Computed values

Compound, Symmetry, Case, Theory, Remark, Result
β-Si3N4, -, "boron–vacancy complex (BSi–VN), charge -1, spin 1/2, on the N site with 3 Si at a mean 1.73 Å, about Cs symmetry, nucleus: N with 3 Si at 1.73 to 1.74 Å, 4.49 Å from the atom with the most spin, mean of 2 alike", r2SCAN on HSE06 geometries, this charge is never the stable one; in a test radical the isotropic part was over 25% off the all-electron value, ¹⁴N Fermi contact hyperfine constant 3.54 MHz; ¹⁴N anisotropic hyperfine constant b (A∥ = a + 2b) 0.20 MHz
wurtzite AlN, -, "arsenic atom occupying an aluminum lattice site (AsAl), charge -1, spin 1/2, about Cs symmetry, nucleus: N with 3 Al at 1.82 to 1.83 Å, 2.49 Å from the atom with the most spin", DD-PBE0 on HSE06 geometries, this charge is never the stable one, ¹⁴N Fermi contact hyperfine constant 56.4 MHz; ¹⁴N anisotropic hyperfine constant b (A∥ = a + 2b) 9.94 MHz; quadrupolar coupling constant C_Q for nitrogen-14 0.66 MHz; integrated spin magnetization in the atom's Voronoi volume 0.207 electrons
BN, F-43m, "nitrogen vacancy (VN), charge +2, spin 1/2, about Td symmetry, nucleus: N with 4 B at 1.49 to 1.61 Å, 1.49 Å from the atom with the most spin, mean of 12 alike", DD-PBE0 on HSE06 geometries, -, ¹⁴N Fermi contact hyperfine constant -0.28 MHz; ¹⁴N anisotropic hyperfine constant b (A∥ = a + 2b) 0.96 MHz; quadrupolar coupling constant C_Q for nitrogen-14 -0.53 MHz; integrated spin magnetization in the atom's Voronoi volume 0.013 electrons
wurtzite GaN, P6_3mc, "nitrogen vacancy (VN), charge +2, spin 1/2, about C3v symmetry, nucleus: N with 4 Ga at 1.89 to 1.98 Å, 1.89 Å from the atom with the most spin, mean of 6 alike", hybrid DFT (HSE06), this charge is never the stable one, ¹⁴N Fermi contact hyperfine constant 3.70 MHz; ¹⁴N anisotropic hyperfine constant b (A∥ = a + 2b) 1.29 MHz; quadrupolar coupling constant C_Q for nitrogen-14 0.61 MHz; EFG asymmetry parameter η 0.58; integrated spin magnetization in the atom's Voronoi volume 0.025 electrons; s-projected spin magnetization within the atom's PAW sphere 0.002 electrons
Si2N2O, Cmc21, "Al on Si's site, charge 0, spin 1/2, about C1 symmetry, nucleus: N with 2 Si at 1.68 to 1.70 Å and 1 Al at 1.81 Å, 2.89 Å from the atom with the most spin", r2SCAN on HSE06 geometries, in a test radical the isotropic part was over 25% off the all-electron value, ¹⁴N Fermi contact hyperfine constant 8.28 MHz; ¹⁴N anisotropic hyperfine constant b (A∥ = a + 2b) 4.31 MHz
zinc-blende Si0.5Ge0.5, -, "nitrogen atom occupying a silicon lattice site (NSi), an ordered alloy, charge 0, spin 1/2, about Td symmetry, nucleus: N with 4 Ge at 2.11 to 2.13 Å, part of the defect, 2.11 Å from the atom with the most spin", PBEsol on HSE06 geometries, -, ¹⁴N Fermi contact hyperfine constant 189 MHz; ¹⁴N anisotropic hyperfine constant b (A∥ = a + 2b) 0.00 MHz; quadrupolar coupling constant C_Q for nitrogen-14 0.00 MHz; integrated spin magnetization in the atom's Voronoi volume 0.091 electrons
ZnGaInO4, P2/m, "aluminum–nitrogen complex (AlGa–NO), Ga and Zn ordered in rows, charge +2, spin 1/2, on the O site with 2 Ga and 2 Zn at a mean 1.99 Å, about Cs symmetry, nucleus: N with 1 O at 1.37 Å, 1 Al at 1.85 Å and 2 Zn at 2.11 to 2.12 Å, part of the defect and with the most spin", PBEsol on HSE06 geometries, -, ¹⁴N Fermi contact hyperfine constant 12.2 MHz; ¹⁴N anisotropic hyperfine constant b (A∥ = a + 2b) 24.1 MHz; quadrupolar coupling constant C_Q for nitrogen-14 -5.88 MHz; integrated spin magnetization in the atom's Voronoi volume 0.456 electrons
α-Al2O3, R-3c, "carbon–nitrogen complex (CO–NO), charge +2, spin 1/2, about C1 symmetry, nucleus: N with 1 C at 1.41 Å and 4 Al at 1.92 to 2.25 Å, part of the defect, 1.41 Å from the atom with the most spin", hybrid DFT (HSE06), -, ¹⁴N Fermi contact hyperfine constant 1.70 MHz; ¹⁴N anisotropic hyperfine constant b (A∥ = a + 2b) 7.75 MHz; quadrupolar coupling constant C_Q for nitrogen-14 2.76 MHz; EFG asymmetry parameter η 0.60; integrated spin magnetization in the atom's Voronoi volume 0.139 electrons; s-projected spin magnetization within the atom's PAW sphere 0.002 electrons
zinc-blende GaAs, -, "nitrogen–vacancy complex (NAs–VGa), charge -2, spin 1/2, about C1 symmetry, nucleus: N with 3 Ga at 1.92 Å, part of the defect, 4.27 Å from the atom with the most spin", PBEsol on HSE06 geometries, -, ¹⁴N Fermi contact hyperfine constant 0.04 MHz; ¹⁴N anisotropic hyperfine constant b (A∥ = a + 2b) 0.20 MHz; quadrupolar coupling constant C_Q for nitrogen-14 -3.31 MHz; integrated spin magnetization in the atom's Voronoi volume 0.004 electrons
c-In2O3, -, "nitrogen interstitial defect (N_i), charge 0, spin 1/2, about C1 symmetry, nucleus: N with 1 O at 1.34 Å and 3 In at 2.13 to 2.40 Å, part of the defect and with the most spin", DD-PBE0 on HSE06 geometries, -, ¹⁴N Fermi contact hyperfine constant 17.5 MHz; ¹⁴N anisotropic hyperfine constant b (A∥ = a + 2b) 28.1 MHz; quadrupolar coupling constant C_Q for nitrogen-14 -5.60 MHz; integrated spin magnetization in the atom's Voronoi volume 0.545 electrons
alpha-quartz SiO2, P3_221, "nitrogen interstitial defect (N_i), charge 0, spin 1/2, about C1 symmetry, nucleus: N with 1 O at 1.31 Å and 2 Si at 1.74 Å, part of the defect, 1.31 Å from the atom with the most spin", DD-PBE0 on HSE06 geometries, -, ¹⁴N Fermi contact hyperfine constant 13.7 MHz; ¹⁴N anisotropic hyperfine constant b (A∥ = a + 2b) 19.1 MHz; quadrupolar coupling constant C_Q for nitrogen-14 4.03 MHz; integrated spin magnetization in the atom's Voronoi volume 0.346 electrons